Simulation summary

Task: estimate the HSE06 on r2SCAN geometries result for a Ga atom (bonded to 4 O; 3.77 Å from the defect) at an O vacancy holding one H (charge -1; as H on metal; the missing O was bonded to 3 Ga; nearest metals Ga at 1.4 Å, Ga at 1.7 Å, Ga at 2.1 Å, Ga at 3.1 Å and Ga at 3.5 Å) in Ga₂O₃ in the amorphous phase (remark: such values missed their lab check; a learned potential made the glass; metals trap two of the electrons).
Answer: gallium-71 quadrupolar coupling C_Q -20.6 MHz

Q: What does r²SCAN give for a substitutional iridium impurity at the aluminum site (Ir_Al) in RhAl [Pm3̄m] (chemical potentials bounded by the elemental phases or spontaneous vacancy formation, competing compounds not considered) (remark: not checked against measurements)?
A: The solution energy of Ir under Rh-rich conditions, relative to bulk Ir is 1.29 eV and the solution energy of Ir under Al-rich conditions, relative to bulk Ir is 3.08 eV.